compound & symmetry & system & functional & remark & result \\
\hline
CoLaSi2 & Cmcm & - & r²SCAN & - & electronic DOS in a window of about ±0.2 eV centered on the Fermi energy 0.553 states/eV per atom \\
SnSc3O & Pm-3m & - & r2SCAN+SOC & - & electronic DOS in a window of about ±0.2 eV centered on the Fermi energy 0.951 states/eV per atom \\
WN (tungsten mononitride) & P6_3/mmc & - & r²SCAN & - & electronic DOS in a window of about ±0.2 eV centered on the Fermi energy 0.497 states/eV per atom \\
NbTiMoSe6 & P3m1 & on the lattice of NbTiMoS6 & r2SCAN+rVV10 & - & electronic DOS in a window of about ±0.2 eV centered on the Fermi energy 0.390 states/eV per atom \\
InZn2Y2 & P4/mbm & - & LDA & doubtful & electronic DOS in a window of about ±0.2 eV centered on the Fermi energy 0.788 states/eV per atom \\
La2RhAl4Ge2 & I4/mmm & - & r2SCAN+D3(BJ)+SOC & - & electronic DOS in a window of about ±0.2 eV centered on the Fermi energy 0.436 states/eV per atom \\
SnPbAg2O4 & P-6m2 & keeping the Na2PbSnO4 lattice & LDA & - & electronic DOS in a window of about ±0.2 eV centered on the Fermi energy 0.127 states/eV per atom \\
AsS2 & P-3m1 & - & MS0 & - & electronic DOS in a window of about ±0.2 eV centered on the Fermi energy 0.464 states/eV per atom; average Fermi velocity 4.725 10⁵ m/s \\